ωB97M-V//PBE0-D3(BJ) run on the gas-phase reaction SiMe3(OSiH3) → SiMe2(OSiH3) + Me finished: bond dissociation enthalpy at 298 K = 402.2 kJ/mol, G(products) − G(reactants) at 298 K and 1 bar = 352 kJ/mol, G(products) − G(reactants) at 500 K and 1 bar = 317 kJ/mol, G(products) − G(reactants) at 700 K and 1 bar = 283 kJ/mol
ωB97M-V/SMD//B3LYP-D4 with no outer waters run on aqueous conversion of [Pb(C2H3O2)(H2O)3]⁺ (roughly square pyramidal, singlet, ligand bound by 2 carboxyl O) to [Pb(C2H3O2)(H2O)2]⁺ (pyramidal, with the ion at the apex, singlet, ligand bound by 2 carboxyl O), balanced by liquid water; ligand, in any protonation state: acetate (remark: not checked against measurements) finished: standard Gibbs energy change (ΔG°, 25 °C) = 1.4 kJ/mol